* non-crystalline In-Ga oxide of metal composition In:Ga = 3:1, O atom (neighbours Ga at 1.87 Å (which has 5 O), Ga at 1.92 Å (4 O), In at 2.33 Å (6 O), In at 2.45 Å (6 O); 1.84 Å from the defect) at an O vacancy (charge +2; the missing O was bonded to 3 In and 1 Ga; nearest metals In at 2.1 Å, Ga at 2.4 Å, In at 2.5 Å, In at 2.7 Å and Ga at 3.3 Å): r2SCAN meta-GGA (remark: not checked against measurements; a learned potential made the glass; without the cell's charged background, about 0.2 eV higher per unit of positive charge; with the core hole its sign may differ) initial-state contribution to the O 1s binding energy shift from the average over O atoms in the defect-free film 0.48 eV, ΔE_B(O 1s, initial state) with respect to the same site in the defect-free cell 0.76 eV
* 4H-SiC (space group P63mc), Al on Si's site next to a vacancy of C, on the hexagonal site of C and the quasi-cubic site of Si, net spin 0 μB at charge +1 and 1 μB at charge 0, in a metastable form at charge +1: DD-r2SCAN total mass-weighted distortion ΔQ (+1/0) 1.32 amu^½ Å, maximum displacement of any atom between the q = +1 and q = 0 geometries 0.12 Å
* amorphous In-Ga oxide (In:Ga = 1:5), Ga atom (bonded to 5 O; to 4 O without the defect; 2.75 Å from the defect) at interstitial H (charge -1; as a hydroxyl; nearest metals Ga at 2.6 Å, Ga at 2.7 Å, Ga at 2.8 Å, Ga at 2.9 Å and Ga at 3.0 Å): LAK on r2SCAN geometries (remark: such values missed their lab check; a learned potential made the glass; metals trap two of the electrons, and in HSE06 such forms are almost never as stable as charge +1; includes a lasting rearrangement of the glass) ⁷¹Ga quadrupolar coupling constant C_Q -21.6 MHz
* wurtzite ZnO (space group P6_3mc), S_O-Cu_Zn complex, charge +2, spin 1/2, about C1 symmetry, nucleus: O with 1 Cu at 1.82 Å and 3 Zn at 1.97 to 2.03 Å, 1.82 Å from the atom with the most spin, mean of 2 alike: DD-PBE0 on HSE06 geometries isotropic part of the ¹⁷O hyperfine tensor -18.5 MHz, electron–nuclear dipolar coupling constant T for ¹⁷O (A∥ = A_iso + 2T) -15.1 MHz, e²qQ/h for ¹⁷O -1.43 MHz, spin density integrated over the atom's Voronoi cell 0.082 electrons
* the reaction MoHF5* → MoF5* + H* on Mo(110): rev-vdW-DF2 (remark: the saddle is mainly another motion than the bond's breaking) breaking Mo-H bond distance at the TS 1.77 Å, ΔE_ZPE‡ for the forward reaction 0.02 eV
* ferroelectric orthorhombic HfO2, Sr_Hf-N_O complex, charge 0, spin 1/2, on the O site with 3 Hf at a mean 2.10 Å, about C1 symmetry, nucleus: N with 1 O at 1.38 Å, 2 Hf at 2.16 to 2.17 Å and 1 Sr at 2.71 Å, part of the defect and with the most spin: DD-PBE0 on HSE06 geometries (remark: the electron may be partly the host's own) isotropic hyperfine parameter A_iso of ¹⁴N 26.6 MHz, nitrogen-14 anisotropic hyperfine parameter (A∥ − a)/2 39.1 MHz, ¹⁴N quadrupole coupling constant e²qQ/h -6.68 MHz, spin density integrated over the atom's Voronoi cell 0.740 electrons
* W at the grain boundary of a Σ7 (321)[-111] symmetric tilt bicrystal of fcc Rh, taking the place of rhodium atoms, 3.7 solute atoms per square nanometre: r2SCAN meta-GGA (remark: the solute's site lies off the boundary plane) shortest W-Rh contact 2.60 Å, Bader partial charge on the W solute 1.15 e, expansion normal to the boundary relative to the clean boundary 0.03 Å
* 3 H added to a Ga vacancy near the interface of a-Al2O3 deposited on a-InGaZnO4, distance from interface 1 into the amorphous InGaZnO4: 2.2 Å: HSE06 hybrid DFT (remark: one site in one model; includes a wider rearrangement of the stack; the passivant doesn't stay bonded at the defect; the defect moves or rebonds away from this site; its depth differs with its charge; not checked against measurements) total binding energy with respect to 3 isolated H atoms (positive = stable), with the charge state held at 0 13.10 eV
* pristine aluminum (111) substrate, N atom (bonded to 2 C and Sn; one of 2 alike) of intact adsorbed Sn(NMe2)4, adsorbate coverage of 0.91 per nm²: RPBE ΔSCF on r2SCAN+rVV10 geometries (remark: its lab check passed, but had no case like this; partly dissociated, with a bond stretched by over 18%; at best metastable, as a reacted form is lower; a charge-transfer final state, so the main line may lie higher) BE(N 1s) relative to the Fermi edge with single-line experimental calibration 397.64 eV
* H loss from adsorbed SiH3N(CH3)2 to give SiH2N(CH3)2* and H* on the Ni/Si termination of NiSi(111) after preadsorption of 6.9 Cl atoms nm⁻², slab area 1.16 × 10⁻¹⁴ cm² per cell: r2SCAN+rVV10//rev-vdW-DF2 (remark: the same calculation in rev-vdW-DF2 missed its lab check on clean surfaces' barriers; the surface itself rearranges; the layer rearranges into a higher form than its reference, and a lower one may exist; the clean surface's value is doubtful; it binds differently on the clean surface) difference in gas-referenced transition-state energy between the covered and clean surfaces (covered − clean) 1.21 eV
* the gas-phase ligand exchange SiHCl3 + BBr3 → SiBrCl3 + BHBr2: ωB97X-D3(BJ) new Si–Br bond length in the first product 2.18 Å, Mayer bond order of the new Si-Br bond in the first product 1.25, Hirshfeld charge of Si in the first product 0.32 e, length of the newly formed B–H bond in the second product 1.19 Å, Mayer bond order between the newly bonded B and H atoms in the second product 0.99, Hirshfeld charge on B in the second product 0.12 e
* Sn–O bond cleavage in the Sn(OH)3–OZn(OH)(H2O)2 cluster (model of oxides of In, Ga, Zn or Sn such as IGZO or ITO) by aqueous HF2⁻, 3 additional explicit waters, etchant concentration 1 mol/L, via initial coordination of the entering group to the metal: ωB97M-V/C-PCM//B3LYP-D4 (remark: this method missed its lab check; includes the metal's uptake of water; the metal may hold too few waters; forms with a further bridge, which can be much lower, were left out) Gibbs free energy of the reactant complex relative to the separated reactants at 25 °C -120.9 kJ/mol, G(TS1) − G(separated reactants) for Sn–F formation at 25 °C -84.4 kJ/mol, Gibbs free energy of the first intermediate (bond intact, new non-water ligand on the metal) relative to the separated reactants at 25 °C -146.3 kJ/mol
* monoclinic ZrO2 (space group P21/c), Al on Zr's site next to Ta on Zr's site, charge +1, spin 1/2, about C1 symmetry, nucleus: O with 1 Al at 1.85 Å and 2 Zr at 2.05 to 2.17 Å, 2.67 Å from the atom with the most spin: r2SCAN on HSE06 geometries (remark: a lower, rearranged state exists; in a test radical the isotropic part was over 25% off the all-electron value) isotropic part of the ¹⁷O hyperfine tensor -10.6 MHz, electron–nuclear dipolar coupling constant T for ¹⁷O (A∥ = A_iso + 2T) -9.79 MHz
* gaseous CoCp(py), name: (cyclopentadienyl)(pyridine)cobalt: ωB97M-V//ωB97X-D3(BJ) (remark: spin-contaminated) E(anion//anion) − E(anion//neutral) -0.24 eV
* gaseous CrO2H2, name: dihydridodioxochromium: binary-encounter-Bethe (BEB) theory on Hartree-Fock orbitals with an ωB97M-V threshold (remark: not checked against measurements; its ionization threshold is unsure) total electron ionization cross section at 15 eV 0.250 Å²
* Nb3Al (space group Pm-3n), Cl at a vacancy of Nb near Nb on Al's site: LAK + defect scattering theory (remark: not checked against measurements; the lattice has imaginary phonons in one or more functionals; may not be converged with the cell's size; may depend on the cell's size) Δρ_0/c in the dilute limit 55.7 μΩ cm per at.%